| crystal | space group | functional | hole effective mass m<sub>h</sub>* harmonically averaged over directions [mₑ] |
|---|---|---|---|
| Ga<sub>2</sub>BAs<sub>2</sub>Sb | Imm2 | r²SCAN-L | 0.139 |